Calculated properties

1. amorphous gallium-zinc oxide (1:1 Ga:Zn), Ga atom (bonded to 4 O; 2.51 Å from the defect) at an O vacancy holding one H (charge +1; as H on metal; the missing O was bonded to 2 Ga and 2 Zn; nearest metals Ga at 1.8 Å, Zn at 2.0 Å, Ga at 2.5 Å, Zn at 2.7 Å and Zn at 2.9 Å): DFT (r2SCAN) (remark: such values missed their lab check; a learned potential made the glass) quadrupole coupling C_Q of ⁷¹Ga 16.4 MHz, field-gradient asymmetry η 0.68
2. a-InGaZnO4 (low density, 4.75 g/cc), Ga atom (bonded to 4 O at 1.82 to 1.89 Å), quenched structure 8, no defects: LAK on r²SCAN geometries (remark: such values missed their lab check; a learned potential made the glass) quadrupole coupling C_Q of ⁷¹Ga -19.8 MHz
3. non-crystalline Ga2O3, Ga atom (bonded to 5 O; to 4 O without the defect; 3.35 Å from the defect) at an O vacancy (charge 0; the missing O was bonded to 3 Ga; nearest metals Ga at 1.2 Å, Ga at 1.9 Å, Ga at 2.5 Å, Ga at 3.3 Å and Ga at 3.4 Å): LAK on r²SCAN geometries (remark: such values missed their lab check; a learned potential made the glass; includes a lasting rearrangement of the glass) quadrupole coupling C_Q of ⁷¹Ga 8.7 MHz
4. a-In–Ga–Zn–O with cation ratio In:Ga:Zn = 2:2:1, Ga atom (bonded to 5 O; 3.36 Å from the defect) at interstitial H (charge -1; as H on metal; nearest metals Zn at 1.6 Å, In at 1.9 Å, In at 3.0 Å, Zn at 3.3 Å and Zn at 3.3 Å): DFT (r2SCAN) (remark: such values missed their lab check; a learned potential made the glass; usually not the lowest form at this charge; includes a lasting rearrangement of the glass) quadrupole coupling C_Q of ⁷¹Ga 13.4 MHz, field-gradient asymmetry η 0.68